Simulation summary

Calculations on the etch step (*N)SiF3 + CHF3(g) → *N(CHF2) + SiF4(g) (CHF3 breaking the last Si-N back bond; once the site has reacted with 2 HF) on β-Si3N4(0001) (NH2: 6.0 nm⁻², NH: 6.0 nm⁻²) (cell area 1.50 nm²) with r²SCAN+rVV10 yield an equilibrium length of the product's new N-C bond of 1.39 Å.